Calculated properties

With RPBE + dilute-defect thermodynamics, we obtain for a missing Pd atom (v(Pd)) in Pd2Al3 intermetallic in #164 (remark: not checked against measurements) a low-temperature effective formation energy at exact stoichiometry of 0.86 eV.
With RPBE//r2SCAN+rVV10, we obtain for the reaction HfBr* + F* + HBr(g) → HfBr2* + HF(g) at a top Hf atom (originally bonded to 5 F and 1 O) on amorphous HfO2 surface with an F coverage of 6.7 nm⁻² (surface area of 1.19 nm² per cell) (remark: not checked against measurements; a state may be metastable; one patch of a glass that a learned potential made; the surface is metastable, as it has a lower form) a reaction energy of the ligand's uptake of 0.48 eV.
Calculations on the reaction Si-O + H2O → Si-OH + H-O of one molecule with one Si-O bond in a-HfSiO4 (single site chosen for a low-energy product: bond length 1.68 Å, Si under attack with 4 O neighbors, departing O with 2 Si neighbors and a bond angle of 130°) with r2SCAN+rVV10 (remark: this method missed its lab check on reaction energies; a learned potential made the glass; other bonds change too; the search is unsure in glasses with a metal) yield a Gibbs free energy of reaction at 25 °C with each gas at 1 bar of -0.43 eV, a Gibbs free energy of reaction at 400 °C with each gas at 1 bar of 0.20 eV and a Gibbs free energy of reaction at 900 °C with each gas at 1 bar of 1.01 eV.
Calculations on a shorted capacitor of wurtzite AlN (0001) between VN(001) electrodes (8 cation planes thick, rock-salt VN strained to fit the film, abrupt single-domain model) with r2SCAN+rVV10 (remark: not checked against measurements; the electrode is strained by up to 7.3%; an electrode reconstructed) yield a polarisation perpendicular to the film for its central atomic structure at E = 0, relative to the h-BN-like layered phase of 135.4 μC cm⁻² and an ε_zz at the film center (relative to bulk at the same in-plane lattice) of 0.0 %.
Calculations on SiHI3/t-WSi2(112) (Si-terminated) with detailed balance with unit sticking on r2SCAN+rVV10//rev-vdW-DF2 (remark: the same calculation in rev-vdW-DF2 missed its lab check on binding energies; a pose with a barely broken bond is lower; some starts fell apart, so it may be short-lived) yield a log10 k_des(200 °C) in s⁻¹ of 10.2, a log10 k_des(300 °C) in s⁻¹ of 11.4 and a log10 k_des(400 °C) in s⁻¹ of 12.2.
With HSE06, we obtain for a missing Al atom (v(Al)) in sapphire (Al2O3) (charge -1, spin 1, about C1 symmetry, nucleus: Al with 6 O at 1.76 to 2.08 Å, 1.94 Å from the atom with the most spin, mean of 2 alike) (remark: the isotropic part lacks core polarization) an aluminum-27 A-tensor principal value closest to zero of -6.38 MHz, a ²⁷Al principal hyperfine constant A_ii (middle in magnitude) of -8.25 MHz and a principal ²⁷Al hyperfine coupling of largest magnitude of -8.46 MHz.
Calculations on the gas-phase reaction NbF4(OH) → NbF4 + OH with a collision-limit estimate on ωB97M-V//PBE0-D3(BJ) (remark: not checked against measurements) yield a log10 of an upper bound on the high-pressure rate constant in s⁻¹ at 200 °C of -27.5, a log10 of an upper bound on the high-pressure rate constant in s⁻¹ at 300 °C of -19.6 and a log10 of an upper bound on the high-pressure rate constant in s⁻¹ at 400 °C of -14.0.
With HSE06 on r2SCAN geometries, we obtain for an In atom (bonded to 6 O at 2.07 to 2.27 Å) in amorphous InGaO_x (In/Ga = 3/1) (undefected host, quenched structure no. 4) (remark: such values missed their lab check, which had only other elements; a learned potential made the glass) a nuclear quadrupole interaction constant C_Q(¹¹⁵In) of -227 MHz.